{"compound": "ilmenite-type LiNbO3", "space_group": "R-3", "system": "+1.5% uniaxial strain along [1-100]", "observed": "unstrained LiNbO3 (R3c): smallest direct gap 4.3 eV (single crystal, 298 K, direct transition)", "method": "GW (G0W0 from HSE06)", "computed E_g^dir [eV]": 6.355}
{"compound": "C₃H₇PO₂", "space_group": "P1̄", "method": "DD-PBE0", "computed E_g^dir [eV]": 7.703}
{"compound": "C₇H₈O₂Te", "space_group": "P1̄", "system": "P = 4 GPa", "method": "HLE17", "computed E_g^dir [eV]": 1.869}
{"compound": "C₂H₂N₂O", "space_group": "Pnma", "system": "P = 1 GPa", "method": "rVV10", "remark": "doubtful: it relaxed to a cell whose proportions differ from the given one's by over 8%", "computed E_g^dir [eV]": 3.632}
{"compound": "cation-ordered rock-salt Li₃NbO₄", "method": "HSE06", "computed E_g^dir [eV]": 5.646, "polycrystalline shear modulus in the Voigt-Reuss-Hill approximation [GPa]": 64.06, "E_Hill [GPa]": 159.4, "stiffness matrix element C11 [GPa]": 153.8, "stiffness matrix element C12 [GPa]": 78.69, "stiffness matrix element C44 [GPa]": 91.64}
{"compound": "InCdGaF₆", "space_group": "P312", "method": "HSE06", "computed E_g^dir [eV]": 3.814, "median photon energy hν for optical transitions [eV]": 8.556}
{"compound": "In6GaN7", "space_group": "R3", "system": "+2.4% uniaxial strain along [1-100]", "method": "HSE06", "computed E_g^dir [eV]": 0.631}
{"compound": "BaPbAl4S8", "space_group": "P422", "system": "-3% biaxial strain in the (100) plane", "method": "AM05", "computed E_g^dir [eV]": 3.219}